ZrVAg (P4/nmm) by AM05 => ΔEf 0.0 eV per atom
Ga4P3N (Pm-3m) by DFT-r2SCAN => ΔEf 0.2 eV per atom
YAuCu (I4mm) by optB88-vdW => ΔEf -0.6 eV per atom
GaAl5Sb5As (Cm) by rVV10 => ΔEf -0.2 eV per atom
B19 TiPd by rMS-RPBEl => ΔEf -0.6 eV per atom
Mg2TaN3 (Cmc2_1) by DFT-r2SCAN => ΔEf -1.3 eV per atom
Zr4Al7B (P-6m2) by DFT-PBEsol => ΔEf -0.4 eV per atom
Ti3Mo (Immm) by PET-OMAD-S (machine-learned potential) => ΔEf -0.1 eV per atom
corundum-type V2O3 (R-3c) by r2SCAN+rVV10 => ΔEf -2.7 eV per atom [experiment: formation enthalpy -1218.8 kJ/mol, or -2.5264 eV/atom (hexagonal, 298 K)]
W2Cr3Si (Amm2) by AM05 (remark: doubtful: it includes the strain energy of another functional's geometry) => ΔEf -0.1 eV per atom
Ta3B4 (Immm) by DFT-r2SCAN => ΔEf -0.8 eV per atom
RbKTl2Au4Te4 (C2/m) by LAK (remark: doubtful: it includes the strain energy of another functional's geometry) => ΔEf -0.6 eV per atom